First-principles data

Q: What does MS2 give for LaYO3 [P-6m2] (+1.6% biaxial strain in the (0001) plane)?
A: The computed smallest direct gap is 2.348 eV.

Q: What does PET-OMat-S (machine-learned potential) give for MgZr3N4 [Pm-3m]?
A: The bulk modulus is 224 GPa.